DFT results

Mg$_6$S$_5$Se in No. 156 by DFT (LDA) -> ΔH$_f$ -1.47 eV per atom
GeSi$_7$ in No. 215 by DFT-PBE -> unit-cell edge length a 5.508 Å, mass per unit volume 2.675 g cm⁻³, avg. NN distance r$_{NN}$ 2.380 Å